DFT results

A surface Pd atom (bonded to 2 H and 9 Pd; 0.1 Å above the adsorbate-free surface's top heavy atom) beside reacted AsH3 (split into As (on Pd) and 3 × H (on Pd)) on bare (111)-oriented palladium surface (coverage 0.95 per nm²) was studied in r²SCAN+rVV10 (remark: other products may be lower), where its length of the Pd–H bond equals 1.81 Å, its shortest Pd-Pd bond distance equals 2.76 Å and its Pd-Pd bond length (max) equals 2.82 Å.